{"compound": "CsCl-type LuAu", "method": "r2SCAN", "net magnetic moment μ [μB per atom]": 0.00}